Simulation summary

| Compound | Space group | System | Method | Remark | Result |
|---|---|---|---|---|---|
| SiOCH, modeled as methylated amorphous SiO2 with 2.8 Si-CH3 and 1.4 OH per nm² | - | reaction Mo(cht)(CO)3 → Mo(cht)(CO)2* + CO (Mo(cht)(CO)3 = tricarbonyl(cycloheptatriene)molybdenum), A = 1.45 nm² per cell | rev-vdW-DF2//r2SCAN+rVV10 | r2SCAN+rVV10 missed its lab check on barriers; one patch of a glass that a learned potential made; the slab may have a lower form | activation barrier (from the adsorbed state) 1.76 eV; transition-state energy (relative to the separated reactants) 1.03 eV |
| rutile-structured TiO2 with 2 boron substituted for titanium and 1 missing oxygen atom per 16 formula units | - | minimum-energy configuration among those examined, no residual stress, sp. gr. P1, rutile parent-cell axes (a ≤ b) | r2SCAN+rVV10 | not checked against measurements; the cell is polar, so this may be a frozen ferroelectric's response; undoped rutile TiO2 comes out much too soft; includes local shifts around the defects | ionic polarization from formal charges 26.9 μC/cm² |
| clean RuAl(110) slab | - | surface Al atom (bonded to 6 Ru and 2 Al, and to O of the adsorbate; level with the adsorbate-free surface's top heavy atom) beside reacted MoO2Cl2 (split into Cl2MoO (on Al and Ru) and O (on Al and Ru)), adsorbed at a surface density of 1.00 × 10¹⁴ per cm² | PBEsol ΔSCF on r2SCAN+rVV10 geometries | its lab check passed, but had no case like this; other products may be lower | core-level Al 2p3/2 binding-energy shift (relative to the substrate's own line) 0.43 eV |
| the aqueous cleavage of the Si-N bond of SiH-NH at a corner of the cage Si4(NH)6, whose other corners bear H (a cluster model of silicon nitride) by water (helped by H3PO4) | - | 3 further explicit waters, etchant at 1 mol/L, associative path | r2SCAN-D4/SMD//B3LYP-D4 | this method missed its lab check | Gibbs energy of the reactant complex relative to the separated reactants (25 °C) -7.0 kJ/mol; Gibbs energy of the intermediate relative to the separated reactants (adduct, 25 °C) -16.9 kJ/mol; Gibbs energy of the product complex relative to the separated reactants (25 °C) -130.0 kJ/mol |
| initially pristine wurtzite ZnO(10-10) with HCl adsorbed at 1.5 nm⁻² | - | surface area of 1.34 nm² per cell | r2SCAN+rVV10 | - | shift of the vacuum level from the unmodified surface (against the potential deep in the slab) 0.82 eV |
| gaseous YHCl2⁺ | - | doublet, cation of: dichlorohydridoyttrium | ωB97X-D3(BJ) | - | zero-point energy 0.106 eV |
| Si(100)-(2×1) with H-Si-Si-H surface dimers (one H per dimer atom) | - | reaction Si-H* + Si(nPr)(OMe)3 → Si-OMe* + SiH(nPr)(OMe)2 (Si(nPr)(OMe)3 = trimethoxy(propyl)silane), A = 1.18 nm² per cell | HSE06-D3(BJ)//r2SCAN+rVV10 | r2SCAN+rVV10 missed its lab check on barriers | activation barrier (from the adsorbed state) 1.28 eV; transition-state energy (relative to the separated reactants) 0.65 eV |
| Hf0.5Zr0.5O2, tetragonal, S.G. P42/nmc, 6.25% of cation sites occupied by Ti | - | epitaxially strained to the (001) plane of the polar phase at -3% biaxial strain, in its own lowest-energy orientation, single Hf15Zr15Ti2O64 SQS | GGA-PBEsol | not checked against measurements | shortest edge of the pseudocubic cell 4.864 Å; middle edge of the pseudocubic cell 5.077 Å; longest edge of the pseudocubic cell 5.257 Å |
| a-GaZnO (Ga:Zn = 5:1) | - | Ga atom (neighbours O at 1.80, 1.82, 1.84 and 1.88 Å; nearest metal Ga at 3.01 Å; 4.89 Å from the defect) at an O vacancy (charge +1; the missing O was bonded to 3 Ga; nearest metals Ga at 1.8 Å, Ga at 2.1 Å, Ga at 2.6 Å, Ga at 3.1 Å and Ga at 3.1 Å) | LAK on r2SCAN geometries | not checked against measurements; a learned potential made the glass; the isotropic part lacks core polarization; this form is never the stable one in HSE06 | isotropic ⁶⁹Ga hyperfine coupling 20.3 MHz; principal ⁶⁹Ga hyperfine value (smallest in size) 19.0 MHz; principal ⁶⁹Ga hyperfine value (middle in size) 19.5 MHz; principal ⁶⁹Ga hyperfine value (largest in size) 22.4 MHz |
| monoclinic ZrO2 | P21/c | As on Zr's site, charge 0, spin 1/2, about C1 symmetry, nucleus: Zr with 7 O at 2.04 to 2.27 Å, 3.68 Å from the atom with the most spin | PBEsol on HSE06 geometries | this charge is never the stable one; the isotropic part is numerically unsure by about 3 MHz; the isotropic part lacks core polarization | isotropic ⁹¹Zr hyperfine coupling a -5.68 MHz |
| Mg1 O1 | - | Nb on the Mg site | HSE | - | zero phonon line (hole capture at charge +1) 3.62 eV; relaxation energy (hole capture at charge +1) 1.22 eV; mean phonon energy (hole capture at charge +1) 80 meV; lower bound on the Huang Rhys factor (hole capture at charge +1) 15.3; classical barrier to nonradiative capture (hole capture at charge +1) 1.19 eV; emission peak if radiative (hole capture at charge +1) 2.40 eV |
| In1 N1 | P6_3mc | As_In at the (0001) I2 stacking fault, charge state 0 | r²SCAN | not checked against measurements; the reference site may not be converged; the charge may not stay on the guest | segregation energy (on the site nearest the fault plane, negative if bound) -0.012 eV; segregation energy (on the lowest site near the fault, negative if bound) -0.113 eV; change in the fault energy per 1% of sites (estimated for a dilute random solution) -2.4 mJ/m² |